formula & symmetry & functional & remark & formation energy referenced to the I$\bar{4}$2m phases of KLaZr$_2$O$_6$ and KLaTi$_2$O$_6$ [meV/atom] \\
\hline
KLaO$_6$TiZr & I$\bar{4}$, #82 & MACE-MPA-0 (machine-learned potential) & doubtful: the cell and its end members may not have kept one structure & 13.66 \\